PBEsol gives the (110) surface of Co4NiIn5 [P4/mmm] (6.5 Å film) a surface energy γ of 1.30 J m⁻².

PBEsol predicts that PtNi3(10-10) surface [R-3m, rhombohedral] (6.8 Å film) has a DOS within ~0.2 eV of E_F of 1.718 states/eV per atom, a near-E_F spin polarization of -71.27 % and a maximum local spin moment of 0.832 μ_B.

BEEF-vdW predicts that a Si dopant on a Ge site in Fe2Pt5Ge [Pbam, orthorhombic] (1 in 4) has a DOS within ~0.4 eV of E_F of 0.936 states/eV per atom, a net μ_spin per cell of 0.001 μ_B and a maximum local spin moment of 3.047 μ_B.

SOGGA predicts that a Sb dopant on a Ge site in ScZnGe [P63/mmc, hexagonal] (1 in 12) has a DOS within ~0.4 eV of E_F of 0.279 states/eV per atom.

PBEsol gives Ga3PAsSb [Cm] a theoretical HOMO-LUMO energy gap ΔE_HL of 0.000 eV.

r2SCAN predicts that a neutral Mg-on-Ru antisite in Mg2RuSn [P63/mmc] (32-atom cell) has a mean radial shift ⟨Δr⟩ of the defect's first neighbours (negative if inward) of 0.107 Å and a maximum change in position of a host atom of 0.110 Å.

PBEsol predicts that Ba2SrAg [Pnma, orthorhombic] has a frequency of the lowest Γ-point optical mode (negative values denote imaginary frequencies) of 21.68 cm⁻¹.

PET-MAD-S 1.6 (machine-learned potential) predicts that Ge2Sn4S4TeSe [Cm, monoclinic] has a ΔE_f of -0.30 eV/atom.

HSE06 predicts that the (100) surface of Tc2P3 [C2/m] (5.1 Å film) (remark: doubtful: it includes the strain energy of another functional's geometry) has a surface energy γ of 1.26 J m⁻².

r²SCAN+D3(BJ)-ATM gives In substituting for Zn in Mg2HgZnTe4 [P-4m2] (1 in 4) (remark: doubtful) a substitution energy E_sub of 0.77 eV.

LDA gives the (001) surface of Sc2InN3 [Cmcm] (6.8 Å film) an electron affinity of 3.01 eV.

LDA gives AgCu7(110) surface [P4/mmm, tetragonal] (9.2 Å film) an E_vac − E_F of 4.64 eV.